First-principles data

r²SCAN run on Ca2ErTaO6 (space group Pc) finished: average volume per atom = 12.9 Å3/atom